In4BiAs3 (space group P-43m) was studied in r2SCAN+rVV10, where its bulk modulus K equals 53 GPa.

Within DFT (r2SCAN), the lanthanum magnesium germanide LaMg6Ge2 (space group P4/mmm, tetragonal) is found to have a bulk modulus K of 52 GPa.